DFT results

Compound; Symmetry; lab value; Theory; Result
hexagonal ZrBe2; P63/mmc; -; PBEsol; mean atomic volume 13.3 Å3/atom
AgAlS2; P-4m2; AgAlS2 (chalcopyrite, I-42d): band gap = 3.13 eV; HSE06; theoretical E_gap 2.74 eV